gaseous Mo(NtBu)2(NH2)⁻, singlet, anion of: amidobis(tert-butylimido)molybdenum / ωB97X-D3(BJ) / E_ZPE: 7.543 eV
gaseous Hf(OH)3⁻, singlet, anion of: trihydroxohafnium / ωB97X-D3(BJ) / E_ZPE: 0.937 eV / smallest harmonic wavenumber: 83 1/cm / highest harmonic frequency: 3795 1/cm
gaseous GeMe(NMe2), name: (dimethylamido)(methyl)germanium / ωB97X-D3(BJ) / E_ZPE: 3.236 eV
gaseous SeH(OiPr), name: hydrido(isopropoxo)selenium / ωB97X-D3(BJ) / E_ZPE: 2.904 eV
gaseous RhMe3, name: trimethylrhodium / ωB97X-D3(BJ) / E_ZPE: 2.943 eV
gaseous Ga(tBu)3, name: tris(tert-butyl)gallium / ωB97X-D3(BJ) / E_ZPE: 9.945 eV
gaseous WF6(NMe3), name: hexafluoro(trimethylamine)tungsten / ωB97X-D3(BJ) / E_ZPE: 3.852 eV
gaseous CF3CF2CH3, name: 1,1,1,2,2-pentafluoropropane / ωB97X-D3(BJ) / E_ZPE: 1.779 eV